P-4m2 Ga2AsP(100) [zincblende (110)] on I4/mcm AgAuF4(110)
functional: r2SCAN+rVV10 with HSE06 band edges
valence band offset ΔE_v (positive if lower in AgAuF4): 1.70 eV
conduction band offset ΔE_c (positive if lower in AgAuF4): 1.16 eV